| Crystal | Space group | Case | Theory | Remark | Result |
|---|---|---|---|---|---|
| monoclinic HfO2 | P21/c | Sr on Hf's site, net spin 0 μB at charge 0 and 1 μB at charge -1, in a metastable form at charge -1 | HSE06 | one charge is never the lowest (negative U); one vibration describes it poorly; from an extrapolated curve; such values missed their lab check | Huang Rhys factor (charge 0, from the geometry of charge -1) 36 |
| N interstitial in a TiN(001)/monoclinic HfO₂(010)/TiN(001) stack | - | interface #1, 2.1 Å from the electrode's outermost atomic layer, 9.4×10¹³/cm² | r2SCAN | one site in one model; the defect moves or rebonds away from this site; includes a wider rearrangement of the stack; not checked against measurements | formation energy at the electrode's Fermi level (against N2 molecules) -3.45 eV |
| H/Ru(0001) (1 ML, fcc hollow) | - | C atom (in C4HF6; bonded to 2 F and C) of reacted hexafluorobutadiene (turned into C4HF6 (with H from the slab, on Ru)), at a coverage of 0.99/nm² | r²SCAN on r²SCAN+rVV10 geometries | other products may be lower | Bader charge of C (ground state) 1.08 e; Bader charge of C (with the core hole, counting its charge) 0.24 e; adsorbate's gain of Bader electrons with the core hole (which overstates the charge transfer) 0.65 |
| α-aluminum oxide | R3̄c, no. 167 | Hᵢ–N_O, charge +1, spin 1/2, about C1 symmetry, nucleus: O with 4 Al at 1.86 to 2.00 Å, 2.68 Å from the atom with the most spin | HSE06 | - | net p spin on the atom (in its PAW sphere) 0.032 electrons |
| InGaZnO₄ (IGZO) | P2/m, no. 10 | Gaᵢ, cation-ordered cell, M = 1 μB at charge +2, M = 0 μB at charge +1, metastable structure in charge state +2 | HISS | one charge is never the lowest (negative U); the same atoms are lower as another defect; such barriers missed their lab check, and real ones can be far lower | classical capture barrier from the configuration-coordinate curves (electron capture at charge +2) 0.00 eV; Marcus capture barrier (electron capture at charge +2) 0.00 eV; classical capture barrier from the configuration-coordinate curves (hole capture at charge +1) 1.07 eV; Marcus capture barrier (hole capture at charge +1) 1.24 eV |
| clean Pt(111) | - | HfCl4 adsorbed on a full inhibitor layer of acetylacetone (enol) (bound by Hacac → C5H7O2* + ½ H2; 2.4 per nm²), less one molecule per cell,, at a gas pressure of 10 Pa, in a 1.67 nm² simulation cell | transition-state theory on rev-vdW-DF2//r²SCAN+rVV10 | not checked against measurements; with estimated vibrations | log10 of the equilibrium fractional coverage by the intact molecule, ignoring reactions (250 °C) 0.0 |
| monolayer HfS₂ on monolayer GaS (parallel, AbbA CaB stacking) | - | site letters run upward, cations lowercase and anions uppercase, layers constrained to equal in-plane lattice constants | HSE06-D3(BJ) on r²SCAN+rVV10 geometries | not checked against measurements; sensitive to the layer spacing, which this method didn't relax | energy relative to AbbA BcA stacking 12.51 meV per unit cell |
| non-crystalline HfO₂ layer over a non-crystalline SiO₂ underlayer | - | Hf atom (bonded to 6 O at 1.92 to 2.58 Å; 2.2 Å from the defect's centre; 4.7 Å into the amorphous HfO2 from the interface) at an O vacancy (charge +2; 5.5 Å into the amorphous HfO2 from the interface) in a stack | HSE06 ΔSCF | atoms' shifts narrowly missed their lab check; one small model of the interface; the frozen core made Hf's shifts 21% too large in test molecules | core-level Hf 4f binding-energy shift (relative to the same atom without the defect) 0.66 eV |
| the reaction Al(CH3)F2* → Al(CH3)F* + F* on Rh(111) | - | - | RPBE//rev-vdW-DF2 | the saddle has no imaginary mode on a rigid slab | activation barrier from the adsorbed reactant 1.17 eV; energy of the transition state relative to the gas-phase reactant 0.80 eV |
| amorphous SiO₂ with 4.1 OH/nm² | - | bis(ethylcyclopentadienyl)ruthenium adsorbed on a full inhibitor layer of trimethoxy(phenyl)silane (bound by SiPh(OMe)3 + H* → SiC8H11O2* + CH4O; 2.1 per nm²), less one molecule per cell,, at a gas pressure of 10 Pa, in a 1.45 nm² simulation cell | transition-state theory on r²SCAN+rVV10 | not checked against measurements; one patch of a glass that a learned potential made; the reference layer relaxed to a lower form; the slab has a lower form; with estimated vibrations | log10 of the equilibrium fractional coverage by the intact molecule, ignoring reactions (250 °C) -6.0 |
| Mo | Im-3m | Li migration by the vacancy mechanism, on Mo's site, paired with a vacancy of Mo | PBEsol on r²SCAN geometries | the same calculation in r2SCAN missed its lab check on differences between solutes | activation energy of diffusion with equilibrium vacancies 4.25 eV; activation energy of diffusion at a fixed vacancy concentration 1.27 eV |
| the gas-phase ion-pair formation e⁻ + TaF5(PH3) → TaF5⁻ + PH3⁺ + e⁻ | - | - | B2GP-PLYP-D3(BJ)//ωB97X-D3(BJ) | not checked against measurements | thermochemical threshold energy at 0 K 9.27 eV |